Computed values

* Ag-doped Σ13 (431)[-111] symmetric tilt GB in fcc Cu, dopant on Cu site, 3.07 dopant atoms/nm²: r²SCAN + Landauer transport (remark: this method missed its lab check on pure metals' clean boundaries; may not be converged) specific resistance added to the clean boundary's 0.027 fΩ m², specific resistance 0.169 fΩ m², mean electron reflection probability 16.3 %, Landauer conductance per area 0.9678 ×10¹⁵ S/m²
* ruthenium at a coherent Σ3 (111)[1-10] twin boundary in face-centered cubic iridium, dopant on Ir site, 1.3 dopant atoms/nm²: LAK + Landauer transport (remark: the same calculation in r2SCAN missed its lab check on pure metals' clean boundaries; the solute hardly binds there; the solute's site lies off the boundary plane; may not be converged) specific resistance added to the clean boundary's 0.0037 fΩ m², specific resistance 0.103 fΩ m², mean electron reflection probability 16.1 %, Landauer conductance per area 1.559 ×10¹⁵ S/m²
* Si at the Σ19 (116)[1-10] symmetric tilt grain boundary in bcc W, substituting for W, 1.62 solute atoms per nm²: LAK + Landauer transport (remark: the same calculation in r2SCAN missed its lab check on pure metals' clean boundaries; the functionals differ widely on the added resistance; may not be converged) specific resistance added to the clean boundary's -0.090 fΩ m², specific resistance 1.48 fΩ m², mean electron reflection probability 53.4 %, Landauer conductance per area 0.3604 ×10¹⁵ S/m²